Calculations on V_{S}^0 (site 4 of 6) in HgZnS2 (#8) (36-atom supercell, referenced to the pure elements) with PBE+D3(BJ) (remark: doubtful: it includes the strain energy of another functional's geometry) yield a formation energy of 1.85 eV.
Calculations on V_{Ge}^0 in W5Ge3 (#193) (Ge-rich limit, 32-atom supercell) with r2SCAN yield a formation energy of 0.83 eV.
Calculations on V_{Pb}^0 (site 2 of 2) in Pb2SnTiO6 (#160) (30-atom supercell, referenced to the pure elements) with revPBE yield a formation energy of 4.54 eV.
With PET-MAD-S 1.6 (machine-learned potential), we obtain for N_{i}^0 in B2 nickel monoaluminide (Al-rich limit, 32-atom supercell) a formation energy of 1.49 eV.
Calculations on V_{Ge}^0 (site 2 of 3) in Si3Ge3N8 (#6) (28-atom supercell, referenced to the pure elements) with MACE-MPA-0 (machine-learned potential) yield a formation energy of 9.00 eV.
With revPBE, we obtain for V_{O}^0 (next to 1 Si and 2 Ti) in titanium orthosilicate (TiSiO4) (#30) (24-atom supercell, referenced to the pure elements) (remark: doubtful: it includes the strain energy of another functional's geometry) a formation energy of 5.01 eV.
Calculations on Sn_{Si}^0 in GeSiCSn (#160) (28-atom supercell, referenced to the pure elements) with PBE (remark: doubtful: it includes the strain energy of another functional's geometry) yield a formation energy of 1.53 eV.
With PBEsol, we obtain for a neutral Ta-on-Nb antisite in TaNbCN (P3m1) (36-atom cell, from the pure elements) a formation energy of -0.03 eV.